DFT results

GGA-PBEsol predicts that Na2HfO3 (space group C2/c) has a bulk modulus of 65 GPa.